DFT-PBEsol run on Sc8YGaN10 [P2/m] finished: mean atomic volume = 11.4 Å^3/atom
PET-OMat-S (machine-learned potential) run on Al3GaPAs2Sb [Cm] finished: mean atomic volume = 24.4 Å^3/atom
PET-OMat-S (machine-learned potential) run on CdHgSe2 [P3m1] finished: mean atomic volume = 30.4 Å^3/atom
DFT-PBEsol run on Sc2Hf2Cu3Ag [I4mm] finished: mean atomic volume = 17.2 Å^3/atom